Simulation summary

Nb3Mo2CrC5N (space group Cm, monoclinic) by DFT-r2SCAN (remark: not the ground state; doubtful: it includes the strain energy of another functional's geometry) => energy of mixing ΔE_mix (reference states: Nb3Mo2CrN6 and Nb3Mo2CrC6, both in space group C2/m) -24.02 meV/atom